Simulation summary

According to HSE06 on r2SCAN geometries, an O atom (bonded to 1 In, 1 Ga and 1 Zn; 3.17 Å from the defect) at an O vacancy holding one H (charge +1; as H on metal; the missing O was bonded to 2 In and 1 Ga; nearest metals Ga at 1.7 Å, In at 2.0 Å, In at 2.4 Å, Ga at 3.3 Å and Zn at 3.8 Å) in amorphous InGaZnO4 of low density (4.75 g/cm³) (remark: such values missed their lab check; a learned potential made the glass) has a NQCC C_Q for ¹⁷O of 5.11 MHz.